First-principles data

[DFT-r2SCAN] cubic GaNiP [F-43m]: energy of formation = -0.32 eV per atom
[DFT-HSE06] orthorhombic Al3HgZn2Sc6 [Cmmm]: energy of formation = -0.47 eV per atom